Formula  Symmetry  Method  Elastic constant C13 [GPa]  Elastic constant C33 [GPa]  Elastic constant C44 [GPa]  Poisson's ratio (Hill average)
rhombohedral BiSbI₆  R3  PBE+D3(BJ)  8.14  22.66  7.92  0.266